First-principles data

crystal  space group  system  functional  remark  result
hexagonal BaSe3V  P63/mmc, no. 194  spin polarisation off  DFT (LDA)  doubtful: it includes the strain energy of another functional's geometry  energy relative to the ferromagnetic start 9.64 meV per V atom
monoclinic Si4Ti3W  Pm, no. 6  -  PET-OMAD-S (machine-learned potential)  -  shear modulus (Hill average) 102.9 GPa; Young's modulus (Hill average) 255.6 GPa; Poisson's ratio (Hill average) 0.242; longitudinal speed of sound in a polycrystal 6.865 km/s; transverse speed of sound in a polycrystal 4.007 km/s; elastic Debye temperature 545.9 K
rhombohedral CoNi4Si10  R-3m, no. 166  -  DFT-PBE  -  formation energy -0.4 eV/atom
trigonal AlAs3Ga2  P3m1, no. 156  -  PBEsol+D3(BJ)  -  lowest optical phonon at the zone centre (negative if imaginary) 55.35 cm⁻¹